Computed values

Q: What does DD-RSH-CAM give for the Ta_In defect in ordered In0.125Al0.875N in Cm (chemically ordered alloy)?
A: The nearest-neighbour Ta–N distance, charge state +2 is 1.92 Å, the off-center displacement of Ta (charge state +2) is 0.04 Å, the nearest-neighbour Ta–N distance, charge state +1 is 1.96 Å, the off-center displacement of Ta (charge state +1) is 0.10 Å, the nearest-neighbour Ta–N distance, charge state 0 is 1.94 Å and the off-center displacement of Ta (charge state 0) is 0.22 Å.

Q: What does DD-RSH-CAM give for the Ta_i defect in aluminum nitride?
A: The nearest-neighbour Ta–N distance, charge state +5 is 1.95 Å, the nearest-neighbour Ta–N distance, charge state +3 is 2.07 Å, the nearest-neighbour Ta–N distance, charge state +2 is 2.19 Å, the nearest-neighbour Ta–N distance, charge state +1 is 2.20 Å, the nearest-neighbour Ta–N distance, charge state 0 is 2.27 Å and the nearest-neighbour Ta–N distance, charge state -1 is 2.00 Å.